Computed values

formula  system  functional  result
elementary step BH3* + F* ⟶ BH2* + HF* on F-precovered Ir(111) at 7.8 F per nm²  lateral cell area: 1.03 nm²  rev-vdW-DF2  breaking B-H bond distance at the TS 1.98 angstrom; length of the forming H-F bond in the transition state 1.33 angstrom; imaginary frequency of the transition state (magnitude, rigid slab) 1021 cm⁻¹; transition-state net Bader charge of the adsorbate 0.04 e; ΔE_ZPE‡ for the forward reaction -0.11 eV
BH2OC(CH3)(CHC(CH3)(O))* → BHOC(CH3)(CHC(CH3)(O))* + H* on Ni(111)  -  rev-vdW-DF2  breaking B-H bond distance at the TS 1.74 angstrom; imaginary frequency of the transition state (magnitude, rigid slab) 544 cm⁻¹; transition-state net Bader charge of the adsorbate -0.72 e; ΔE_ZPE‡ for the forward reaction -0.09 eV
BHCl2(ads) → BCl2(ads) + H(ads) on the Mo(110) surface  -  rev-vdW-DF2  breaking B-H bond distance at the TS 1.87 angstrom; imaginary frequency of the transition state (magnitude, rigid slab) 818 cm⁻¹; transition-state net Bader charge of the adsorbate -1.01 e; ΔE_ZPE‡ for the forward reaction -0.12 eV
conversion of adsorbed BH3 and adsorbed fluorine into adsorbed BH2 and adsorbed HF on Ru(0001)  -  rev-vdW-DF2  breaking B-H bond distance at the TS 1.69 angstrom; length of the forming H-F bond in the transition state 1.27 angstrom; imaginary frequency of the transition state (magnitude, rigid slab) 1200 cm⁻¹; transition-state net Bader charge of the adsorbate -0.57 e; ΔE_ZPE‡ for the forward reaction -0.11 eV